{"formula": "TaW (001) surface", "sg": "C2/m", "case": "top layer half a plane of Ta, then Ta and W", "xc": "r2SCAN meta-GGA", "surface energy [J/m2]": 3.38}
{"formula": "wurtzite aluminum nitride", "case": "oxygen-on-nitrogen substitution next to the nitrogen self-interstitial (O(N)–N(i))", "xc": "r2SCAN meta-GGA", "remark": "the host may rearrange around O_N–N_i(+1)", "pairing energy (O(N)⁺ + N(i)⁰ → (O(N)–N(i))⁺, energy cost of separating the pair) [eV]": 0.30}
{"formula": "schafarzikite-type zinc antimonite", "case": "neutral antimony vacancy (V(Sb)), Sb-rich regime", "xc": "r2SCAN meta-GGA", "energy of formation with atoms fixed at their unrelaxed positions [eV]": 8.14, "total magnetic moment change ΔM [μ_B]": 1}
{"formula": "Hf1.25Y3.75Ge4", "sg": "Pnma", "case": "randomly substituted solid solution", "xc": "r2SCAN meta-GGA", "remark": "The cell didn't keep the structure that is given, since it was strained by 6%, so its values are those of a distorted form", "heat of mixing [meV per atom]": 40.0, "solid-solution interaction parameter W [eV per shared site]": 0.384, "spin magnetisation per atom [μB/atom]": 0.00, "mass density [g/cm³]": 6.90, "excess volume relative to Vegard's law [%]": 0.0}